| crystal | symmetry | method | saturation magnetization [T] | spin polarization at the Fermi level [%] |
|---|---|---|---|---|
| GaIr2Ni5Si2 | P4/mbm | r²SCAN | 0.078 | -36 |